Computed values

Within r2SCAN meta-GGA, La2Ga2Sn (space group P4/mbm) is found to have an average La Bader charge of 1.30 e, an average Ga Bader charge of -0.92 e and an average Sn Bader charge of -0.76 e.
Rb3La2AcTe6 (space group C2/m) was studied in r²SCAN+rVV10, where its average Rb Bader charge equals 0.78 e, its average La Bader charge equals 1.77 e, its average Ac Bader charge equals 1.92 e and its average Te Bader charge equals -1.30 e.